Simulation summary

Q: What does DFT-PBEsol give for a (100)-oriented surface of Rh2Ti2Y (space group I4/mmm, #139) (6.3 Å slab)?
A: The E_vac − E_F is 3.93 eV.

Task: estimate the DFT-r2SCAN result for WPd4Au (space group Pmmm).
Answer: mean atomic volume 15.3 Å³/atom

Q: What does HSEsol give for a (10-10)-oriented surface of Mn6Ge2P (space group P-62m, #189) (16.4 Å slab)?
A: The calculated energy gap is 0.00 eV.

Task: estimate the r2SCAN+D4 result for a neutral Se vacancy (next to 2 Cd and 2 Zn) in ordered Cd0.5Hg0.25Zn0.25Se (space group Amm2, #38) (vs. pure elements, 32 atoms/cell).
Answer: formation enthalpy 3.18 eV